DFT results

PBE predicts that the (11-20) surface of Cu2PBr (space group R3m) (5.5 Å film) (remark: doubtful: the cells may differ in a second way, such as a distortion that only some of them made, so their differences needn't come from the stated change) has an electron work function of 4.88 eV. PBEsol predicts that the (101) surface plane of Ni2B (nickel boride) (space group I4/mcm, No. 140) (6.4-Å-thick slab) has an electron work function of 4.98 eV.